optPBE-vdW gives CdZn₃Se₃Te (P3m1) a C44 of 15.44 GPa, a Hill-averaged Poisson ratio of 0.325, a polycrystalline longitudinal sound velocity of 3.707 km/s, a transverse wave speed cT in a polycrystalline solid of 1.889 km/s and a Debye temperature from elastic constants of 210.3 K.

LDA predicts that HfNi₂Si₂ (I4/mmm) (ε_[001] = -1%, uniaxial) has an electronic DOS in a window of about ±0.2 eV centered on the Fermi energy of 0.489 states/eV per atom, a strain energy per atom of 0.743 meV atom⁻¹ and an applied uniaxial stress (σ > 0 for tension) of -1.758 GPa.

vdW-DF3-opt2 predicts that Ga3AlAsBi3 (Pmm2) has a mean atomic volume of 29.9 A^3/atom.

PET-OMat-S (machine-learned potential) predicts that CrMoIr₈ (P4/m) has a C44 of 245.0 GPa, a Hill-averaged Poisson ratio of 0.248, a polycrystalline longitudinal sound velocity of 5.441 km/s, a transverse wave speed cT in a polycrystalline solid of 3.149 km/s and a Debye temperature from elastic constants of 428.5 K.